SevenNet-0 (machine-learned potential) gives In3N2P (P3m1, No. 156) (ε_[11-20] = +2%, uniaxial) an elastic strain energy of 1.874 meV/atom and a uniaxial tensile stress (negative in compression) of 1.588 GPa. hybrid DFT (HSE06) predicts that Rb2PbSb2 (Ibam) has a softest optical mode frequency at q = 0 (negative if unstable) of 29.38 cm⁻¹. DFT (LDA) gives ordered Cd0.4Hg0.4Zn0.2Se (Cm, No. 8) ((001) biaxial strain, ε = +0.75%) an atomic volume of 26.8 Å^3/atom. DFT-PBEsol predicts that NiAs-type NbS (P6_3/mmc, No. 194) ((10-10) biaxial strain, ε = +1.5%) (remark: without LO-TO splitting) has a maximum zone-center phonon frequency (no LO-TO splitting) of 383 cm⁻¹. r2SCAN+D4 predicts that AuS2Cl (C222_1, No. 20) (remark: doubtful) has an average high-frequency dielectric constant of 7.216 and an isotropically averaged refractive index n(λ → ∞) of 2.686. vdW-DF3-opt2 predicts that LaSe2 (Immm, No. 71) has an atomic volume of 29.0 Å^3/atom. DFT (LDA) predicts that Al5NPAs3 (Cm, No. 8) has an E_f of -0.63 eV/atom. hybrid DFT (HSE06) gives Sr2CN2F2 (P-3m1) (+1% uniaxial strain along [1-100]) a mean transverse normal strain of -0.276 %. hybrid DFT (HSE06) predicts that Y2CuAgC (P4/mmm, No. 123) has an E_f of -0.22 eV/atom. PET-MAD-S 1.6+D3(BJ) (machine-learned potential) gives Si3H12GaN (R3m) (remark: without LO-TO splitting) a maximum zone-center phonon frequency (no LO-TO splitting) of 2291 cm⁻¹. PBEsol+SOC predicts that ScFePt2 (C2/m, No. 12) has a net magnetic moment μ of 0.70 μB per atom. hybrid DFT (HSE06) gives Sc4As3S (Cmmm, No. 65) an electronic DOS in a window of about ±0.2 eV centered on the Fermi energy of 0.206 states/eV per atom. rVV10 predicts that BiSbSTeSe (Cm, No. 8) ((100) biaxial strain, ε = -1%) has a softest optical mode frequency at q = 0 (negative if unstable) of 33.41 cm⁻¹. rVV10 predicts that LuGaTe3 (Cmc2_1, No. 36) (remark: doubtful: the gap is so narrow that the bands may be inverted) has an orientationally averaged effective hole mass (harmonic average) of 0.281 m0. DFT (r2SCAN) predicts that ZrGe (P6_3/mmc, No. 194) has a theoretical density of 6.338 g/cc, an average distance from each atom to its closest neighbor of 2.784 Å, a length of lattice vector a of 3.822 Å, a cell parameter along the c axis of 6.787 Å and a shortest interatomic distance involving Zr of 2.784 Å. SCAN+rVV10 gives Fe2Si (P-3m1, No. 164) (remark: doubtful) a net magnetic moment μ of 0.67 μB per atom. DD-RSH-CAM predicts that LaZrPO6 (P312, No. 149) has a theoretical bandgap of 6.22 eV. hybrid DFT (HSE06) predicts that TiAl3-type TaPd3 ((001) biaxial strain, ε = -1.5%) has a softest optical mode frequency at q = 0 (negative if unstable) of 120.2 cm⁻¹. TM predicts that Ti2TaMo3 (Cmmm, No. 65) has an E_f of -0.06 eV/atom. r2SCAN+SOC gives MgSn4Se5 (R-3m, No. 166) an atomic volume of 26.1 Å^3/atom. DFT (r2SCAN) predicts that Cd2SnPbPBi3 (P1) (on the lattice of Cd2SnPbPSb3) (remark: doubtful: the cells may differ in a second way, such as a distortion that only some of them made, so their differences needn't come from the stated change) has a softest optical mode frequency at q = 0 (negative if unstable) of 14.00 cm⁻¹. WC predicts that Ca2SSe (R-3m) (-1.5% biaxial strain in the (0001) plane) has an atomic volume of 23.4 Å^3/atom. DFT (r2SCAN) predicts that BeNaAgSiSe4 (I-4, No. 82) (-2.4% [110] uniaxial strain, lateral dimensions fixed) has a softest optical mode frequency at q = 0 (negative if unstable) of 38.13 cm⁻¹, an average high-frequency dielectric constant of 5.924 and an isotropically averaged refractive index n(λ → ∞) of 2.434. hybrid DFT (HSE06) predicts that Ti3MoRu4 (P4/mmm) (remark: doubtful: it includes the strain energy of another functional's geometry) has an E_f of -0.69 eV/atom.